DFT results

Calculations on tetragonal CuAlGeSe$_{4}$ (I$\bar{4}$) with r²SCAN+rVV10 yield a bulk modulus of 49 GPa.

With r2SCAN, we obtain for Sc3CoC4 (Immm) a bulk modulus of 183 GPa.

With PBEsol, we obtain for Sr3CaTi4O12 (Pm) a bulk modulus of 156 GPa.

Calculations on rhombohedral InGeSe$_{3}$ (R$\bar{3}$) with r²SCAN+rVV10 yield a bulk modulus of 32 GPa.

With r2SCAN, we obtain for Ti6ON2 (P-31m) a bulk modulus of 193 GPa.

With r2SCAN, we obtain for Sc4TeS3 (Cmmm) (no spin) a bulk modulus of 92 GPa.

Calculations on MgVO3 (Pnma) with r²SCAN+U yield a bulk modulus of 199 GPa.

Calculations on triclinic CuVSb$_{2}$S$_{6}$ (P1) with r²SCAN+rVV10 yield a bulk modulus of 32 GPa.